DFT results

| crystal | space group | system | method | result |
|---|---|---|---|---|
| CuIn₄Sb | C2/m | on the lattice of AgIn4Sb | HISS+SOC | density of states within about 0.2 eV of the Fermi level 0.387 states/eV per atom |
| Mg₆CdZnSe₈ | P4/mmm | - | DFT (PBEsol) | volume 20.3 Å³ per atom |
| CaCdF₄ | I4₁/amd | on the lattice of CaZnF4 | DFT (PBEsol) | lowest optical phonon at the zone centre (negative if imaginary) 99.45 cm⁻¹; mean electronic relative permittivity 2.605; long-wavelength refractive index (mean over directions) 1.614; birefringence (extraordinary less ordinary index) 0.021 |
| Rh₄Co | C2/m | - | v2-sregTM | net magnetic moment 0.40 μB per atom |
| BClBrI | P2₁/m | at 1 GPa | DFT-LDA | lowest optical phonon at the zone centre (negative if imaginary) 33.94 cm⁻¹ |
| La5LiS8 | I-4 | - | DD-r2SCANH | calculated band gap 3.11 eV |
| Rb₂TlGaSe₆ | Cm | - | HSE06 hybrid DFT | volume 30.7 Å³ per atom |
| La2Ir2Cu | Immm | - | HSE03 | calculated band gap 0.00 eV |